First-principles data

compound	symmetry	theory	formation energy per oxygen atom in the random phase approximation [eV]
okayamalite (Ca<sub>2</sub>SiB<sub>2</sub>O<sub>7</sub>)	-	derived from the RPA on formation and cohesion (on r2SCAN's orbitals)	-5.35
Sr7Zr(BO3)6	R-3	derived from the RPA on formation and cohesion (on r2SCAN's orbitals)	-5.61